hexagonal La2O3 in P-3m1, trigonal, Hf dopant on a La site neighboring an O monovacancy, energetically preferred configuration in each charge state by HSE06 (remark: the supercell may bias an open shell's anisotropy; a charge isn't stable at this strain; not checked against measurements) => thermodynamic transition level ε(+3/+2) relative to the valence band maximum under +2% biaxial strain in the (001) plane 4.088 eV
ordered Hf0.5Zr0.5O2 in Pc, monoclinic, Sr dopant on a Hf site neighboring a Ti dopant on a Hf site, ordered alloy, lowest-energy configuration for each charge state by HSE06 (remark: the pair may not be bound; the supercell may bias an open shell's anisotropy; its two charges lie on unlike sites or axes; it may have changed its form; not checked against measurements) => thermodynamic transition level ε(-3/-4) relative to the valence band maximum under +2% biaxial strain in the (001) plane 5.382 eV